Task: estimate the PET-OMat-S+D3(BJ) (machine-learned potential) result for SbAsSSe2 [Cm].
Answer: B0 34 GPa

Task: estimate the PET-MAD-S 1.6 (machine-learned potential) result for Ga substituting for Sn in SnInO4 [I-4m2] (1 in 5).
Answer: substitution energy E_sub 2.0 eV

Task: estimate the DFT (LDA) result for Ag substituting for Ni in Ti2Ni [Fd-3m] (1 in 8) (remark: doubtful: it includes the strain energy of another functional's geometry).
Answer: substitution energy E_sub 1.4 eV

Q: What does DFT-r2SCAN give for Ge on the In site in CrVO4-type indium phosphate [Cmcm] (1 out of 6)?
A: The substitution energy E_sub is 3.0 eV.

Q: What does DFT-r2SCAN give for Pb on the Sn site in Zn2SnSe4 [I-4] (1 out of 5)?
A: The substitution energy E_sub is 0.8 eV.

Task: estimate the DFT (LDA) result for ZrB2 [P-3m1].
Answer: density of electronic states g(E) within roughly 0.4 eV on either side of the Fermi level 0.099 states/eV per atom

Task: estimate the DFT-r2SCAN result for a (10-10) thin film of HfAgZn (thickness t ≈ 13 Å (ordered-cell indices), Cd substitution at the outermost Ag sites).
Answer: workfunction 4.3 eV

Task: estimate the PET-OMat-S (machine-learned potential) result for Au3Cu2Zn3 [P-62m] (remark: without LO-TO splitting).
Answer: ω_max(Γ) 210 cm-1